- CsFe2As2 (space group I4/mmm), double counting: fixed, bands: r2scan, kelvin: 600: r2SCAN+DMFT at 600 K with a fixed double counting relative change in resistivity for a tenfold reduction in the assumed scattering rate 18 %, electronic thermal conductivity κe in the paramagnetic state at 600 K from DMFT 4.3 W/(m·K)